GGA-PBEsol predicts that PdPtSn8 in C222 has a volume of 23.5 Å³/atom. r²SCAN gives W substituting for Ta in TaNb4N5 in P-6m2 (1 in 4) a lattice constant a of 2.945 Å, a lattice constant c of 14.38 Å, a mean distance from the doped site to its 6 nearest neighbours of 2.195 Å and a change in volume per atom of -0.347 %. vdW-DF gives a (100)-oriented surface of D022 VAl3 (t_film = 7.5 Å) a density of states within about 0.2 eV of the Fermi level of 0.608 states/eV per atom, a spin polarisation near the Fermi level of -10.89 % and a largest spin moment on one atom of 1.068 μB. revPBE gives IrGa3 in P42/mnm a volume of 18.7 Å³/atom. r²SCAN gives a (001)-oriented surface of orthorhombic Co2 Pt1 Si6 in Immm, No. 71 (t_film = 5.8 Å) a work function of 4.94 eV. DFT-LDA gives the S_{Sb} defect in trigonal As2 Ga3 Sb1 in P3m1, No. 156 (substituted fraction x = 1/4) (remark: doubtful: it includes the strain energy of another functional's geometry) a substitution energy of -0.66 eV. GGA-PBEsol predicts that a (010)-oriented surface of monoclinic Ge3 Se2 Sn1 Te2 in Cm, No. 8 (t_film = 8.2 Å) has a surface energy of 0.29 J/m2. HSE06@PBE gives a (110)-oriented surface of cubic GaAs (t_film = 6.1 Å) an ionization energy of 5.39 eV. Experimentally, the (110) surface of GaAs (F-43m) has an ionisation energy of 5.5 eV (zinc blende, single crystal, (110) face, cleaved in UHV). GGA-PBE gives monoclinic Ag2 Ni3 Sn2 in C2/m, No. 12 a density of states within about 0.2 eV of the Fermi level of 0.635 states/eV per atom. GGA-PBEsol predicts that a two-dimensional (2D) nanosheet of S2 Se2 Sn1 Zr1 has a lattice constant a of 3.687 Å, a lattice constant b of 6.545 Å, a mean distance to the nearest neighbour of 2.605 Å, a height between the outermost atoms of 3.226 Å and a mean distance from Zr to its 6 nearest neighbours of 2.612 Å. GGA-PBEsol gives NaLiGe4N6 in Cm an energy of mixing from LiGe2N3 and NaGe2N3 in the Cmc21 structure of 10.18 meV/atom. r²SCAN gives S substituting for P (site 2 of 3) in Nb4AsP3 in Cc (1 in 12) (remark: doubtful: it includes the strain energy of another functional's geometry) a substitution energy of -0.32 eV.